Calculations on an O atom (bonded to 2 In and 1 Ga; 3.62 Å from the defect) at interstitial H (charge +1; as a hydroxyl; nearest metals Zn at 2.4 Å, Zn at 2.5 Å, Zn at 2.6 Å, In at 2.7 Å and Zn at 2.9 Å) in InGaZnO₄ in the amorphous phase with r2SCAN meta-GGA (remark: not checked against measurements; a learned potential made the glass; includes a lasting rearrangement of the glass; without the cell's charged background, about 0.2 eV higher per unit of positive charge; with the core hole its sign may differ) yield an initial-state O 1s core-level binding energy shift relative to the O average in the defect-free film of -0.20 eV and an initial-state ΔBE(O 1s) vs. the same atom without the defect of 0.11 eV.